First-principles data

| Compound | Symmetry | System | Method | Remark | Result |
|---|---|---|---|---|---|
| cristobalite-like GeSe2 | I-42d | interstitial Ge | HSE06 | further charges may be stable | transition level above valence band (+2/0) 1.30 eV; transition level below conduction band (+2/0) 1.16 eV; transition level above valence band (0/-2) 1.94 eV; transition level below conduction band (0/-2) 0.52 eV |
| ferroelectric orthorhombic HfO<sub>2</sub> | - | scandium substitutional on hafnium neighboring a scandium substitutional on hafnium (ScHf–ScHf) | HSE06 | the host may rearrange around Sc_Hf–Sc_Hf(+1) | transition level above valence band (+1/0) 0.53 eV; transition level below conduction band (+1/0) 5.56 eV |